We ran optB88-vdW//rev-vdW-DF2 on adsorbed SiFI on the Mo–Si-terminated t-MoSi2(110) surface (t = tetragonal) (remark: the same calculation in rev-vdW-DF2 missed its lab check; some starts fell apart, so it may be short-lived) and found that its E_f (vs. HF(g), SiH4(g), HI(g), H2(g)) is -3.22 eV.
When CF2 adsorbed on Rh(100) is calculated with r²SCAN+rVV10//rev-vdW-DF2 (remark: the same calculation in rev-vdW-DF2 missed its lab check), the energy of formation from HF(g), CH4(g) and H2(g) is 1.63 eV.